{"formula": "Ga2Li2S2TeSe", "sg": "P1", "xc": "r2SCAN+SOC", "remark": "doubtful: it includes the strain energy of another functional's geometry", "ΔE_mix vs. Cc LiGaSTe and Cc LiGaSSe [meV/atom]": 5.309}
{"formula": "Ba8Pd3P", "sg": "R-3m", "case": "neutral Pd vacancy, 24-atom cell", "xc": "DFT-PBEsol", "density of states within about 0.4 eV of the Fermi energy [states/eV per atom]": 0.899}
{"formula": "HgIn2PbCl4", "sg": "C2/m", "case": "(010) surface, 10.8 Å film", "xc": "DFT-HSE06", "calculated bandgap energy [eV]": 2.4}
{"formula": "WBaN3(110) surface", "sg": "C2/m", "case": "14.9 Å thick film", "xc": "mBEEF", "remark": "doubtful: it includes the strain energy of another functional's geometry", "E_surf [J/m^2]": 0.5}
{"formula": "ZrHf3S7Te", "sg": "P3m1", "case": "yttrium substitutional on zirconium, site fraction 1/4", "xc": "r2SCAN+D3(BJ)-ATM", "density of states within about 0.4 eV of the Fermi energy [states/eV per atom]": 0.108}
{"formula": "Sr3YZn4", "sg": "P4/mmm", "case": "neutral Zn vacancy (8-fold site), 32-atom cell, from the pure elements", "xc": "DFT-r2SCAN", "formation energy [eV]": 0.5}
{"formula": "Al4Ga3As7", "sg": "Cm", "xc": "DFT-HSE06", "calculated largest eigenvalue gap in the neighborhood of the Fermi level [eV]": 2.084, "calculated energy gap between occupied and unoccupied states [eV]": 2.084}
{"formula": "Nb2Ba2O7", "sg": "C2/m", "xc": "DFT-PBEsol", "lowest optical-branch frequency at the BZ center (negative for an imaginary mode) [cm-1]": 58.49}